Calculated properties

| formula | system | functional | remark | result |
|---|---|---|---|---|
| Cu_Ir substitutional defect at the coincidence-site interface of IrAl(110) and Ta-terminated WC-structured TaN(0001) | substituting on the most open Ir site, one solute atom per 1.14 nm², matched at 9:16 surface cells, rotated by 5.9°, TaN strained by -0.4% and -4.2% | r²SCAN | not checked against measurements; an idealized interface, with no sites tried inside the TaN | segregation energy relative to a substitutional site in bulk IrAl (negative = favorable segregation) 0.62 eV |
| Mg substituting for Al at the Σ3 (111)[1-10] symmetric tilt grain boundary in IrAl with the CsCl structure | A = 0.62 nm² per solute | GGA-PBEsol | not checked against measurements | solute binding energy at the most stable site relative to a substitutional site in bulk IrAl, negative if bound -0.11 eV |